Simulation summary

With r2SCAN+rVV10, we obtain for orthorhombic strontium gadolinium copper selenide (SrGdCuSe₃) (space group #62) a net magnetic moment of 0.00 μB/atom.